Computed values

MgScCu₃Ag in R3m, no. 160 by HSE06 (remark: without LO-TO splitting) → top optical phonon 273 cm-1
FeSi in Pm-3m by PBEsol (remark: doubtful: the average over energy may be far from the value at the Fermi level itself, and can even change the other way) → density of states within about 0.2 eV of the Fermi level 0.353 states/eV per atom